Calculated properties

Crystal; Space group; System; Theory; Result
Fe3Ge; Pm-3m; neutral Ge on the Fe site (Ge_Fe), 32-atom cell; GGA-PBE; "density of states within about 0.4 eV of the Fermi level 0.920 states/eV per atom; spin polarisation near the Fermi level -39.02 %; net spin moment of the cell 47.17 μB; largest spin moment on one atom 2.336 μB"
C11b tungsten disilicide; -; -; rSCAN; density of states within about 0.4 eV of the Fermi level 0.106 states/eV per atom
MoWN; I41md; B on the N site (B_N), 10% B; GGA-PBEsol; density of states within about 0.4 eV of the Fermi level 0.557 states/eV per atom
NbTiO4; Pmma; Ru on the Ti site (Ru_Ti), 1 in 4; MS2; density of states within about 0.4 eV of the Fermi level 0.159 states/eV per atom
Al; Fm-3m; -; GGA-PBE; density of states within about 0.4 eV of the Fermi level 0.412 states/eV per atom
ScTh3As4; Pm-3m; -; r2SCAN meta-GGA; "density of states within about 0.4 eV of the Fermi level 0.565 states/eV per atom; highest zone-centre vibration of the computed cell 202.7 cm⁻¹"
FeCuLi4Cl8; C2/m; -; GGA-PBEsol; "density of states within about 0.4 eV of the Fermi level 0.300 states/eV per atom; spin polarisation near the Fermi level -51.91 %; largest spin moment on one atom 3.606 μB"
NiPdCoFe; Pmmm; Au on the Ni site (Au_Ni), 25% Au; DFT-LDA; "density of states within about 0.4 eV of the Fermi level 0.914 states/eV per atom; spin polarisation near the Fermi level -53.83 %; net spin moment of the cell 21.27 μB; largest spin moment on one atom 2.807 μB"
Ti2HfN3; I4/mmm; -; PW91; density of states within about 0.4 eV of the Fermi level 0.377 states/eV per atom
WTaCSi; P-1; neutral W on the Si site (W_Si), under +1.2% of biaxial strain in the (001) plane (on the ordered crystal's own axes), 24-atom cell; GGA-PBEsol; density of states within about 0.4 eV of the Fermi level 0.439 states/eV per atom
W3NbTe2S2Se4; -; two-dimensional crystal; DFT-LDA; density of states within about 0.4 eV of the Fermi level 0.491 states/eV per atom
In6Au4Rb; P-6m2; Cu on the Au site (Cu_Au) (9-fold site), 25% Cu; GGA-PBEsol; density of states within about 0.4 eV of the Fermi level 0.334 states/eV per atom